Calculated properties

CuBiSe₂ (Fd3̄m) by r2SCAN+rVV10 → average volume per atom 22.0 Å³/atom